With PBEsol, we obtain for Sc2Ag2Cu2InSn (P-4m2, No. 115) (remark: doubtful) an aggregate shear-wave velocity VS of 2.093 km s⁻¹ and a Debye temperature derived from elastic moduli of 270.8 K. With rev-vdW-DF2, we obtain for sulfurous anhydride (SO2) (P42/mnm, No. 136) an aggregate shear-wave velocity VS of 3.649 km s⁻¹ and a Debye temperature derived from elastic moduli of 559.6 K. Calculations on TiFeN (P4/nmm, No. 129) with HSE06 yield an aggregate shear-wave velocity VS of 4.687 km s⁻¹ and a Debye temperature derived from elastic moduli of 703.5 K. Calculations on Cs2KInCl4 (Cm) with PBEsol yield an aggregate shear-wave velocity VS of 1.230 km s⁻¹ and a Debye temperature derived from elastic moduli of 123.6 K.